As measured, Sb2Te3 (tetradymite, R-3m) has a density of 6.44 g/cm³. Within r²SCAN+D4, Sb2Te3 [C2/m] is found to have a crystallographic density D_x of 6.15 g/cc. Within DFT-r2SCAN, MnFeCoAs [F-43m] is found to have a heat of formation of -0.1 eV per atom. CrCo4Ga2Si [P4/mmm] was studied in DFT-r2SCAN, where its highest magnetic moment on any atom equals 1.82 μB, its magnetization equals 0.59 T, its abs((N_↑ − N_↓)/(N_↑ + N_↓)) at E_F equals 49 % and its energy of the lowest non-ferromagnetic order relative to the ferromagnetic state equals 16.9 meV per magnetic atom. Cs2Ti2O5 [P-43m] was studied in DFT-r2SCAN, where its crystallographic density D_x equals 3.52 g/cc and its atomisation energy per atom equals 5.56 eV per atom. Fe5Co4Ga [P6_3/mmc] was studied in DFT-r2SCAN, where its computed band gap equals 0.0 eV. Within DFT-HSE06, KScO2 [R-3m] is found to have a computed E_g^dir of 5.89 eV. Within r²SCAN+rVV10, BaBeSn2S6 [P1] is found to have a crystallographic density D_x of 3.98 g/cc, a ΔE vs. competing phases of 55 meV per atom and an atomisation energy per atom of 4.19 eV per atom. Li2CoSiO4 [I-4] (double counting: following, kelvin: 1200) was studied in PBEsol+DMFT at 1200 K, where its percentage of magnetic-ion-derived states at the poorer edge of the DMFT gap E_g, reported as 0 if E_g is zero or set by a wide band equals 86 %. Measurements on Li2ZnSnSe4 (Pc) find a band gap of 1.87 eV (monoclinic). Li2ZnSnSe4 [Pc] was studied in DFT-r2SCAN, where its computed band gap equals 2.1 eV. Within r²SCAN+rVV10, Hf5HgF2 [P3m1] is found to have a heat of formation of -1.2 eV per atom. Within DFT-PBE, Eu2Si [Pnma] is found to have a net magnetic moment μ of 4.7 Bohr magnetons per atom. Within DFT-r2SCAN, Fe3Ni3Ge2 [P-4m2] is found to have an atomic volume of 12 Å3/atom. Rh8Zn5Te5 [I4/m] was studied in DFT-r2SCAN, where its heat of formation equals -0.2 eV per atom. Within DFT-HSE06, Sr2AgAuP2 [Pmma] is found to have a computed band gap of 0.3 eV. Within DFT-PBE, Na2Cu4S3 [C2/m] is found to have a heat of formation of -0.5 eV per atom. Within r²SCAN+U, NaCr2F6 [Cccm] is found to have a heat of formation of -2.8 eV per atom.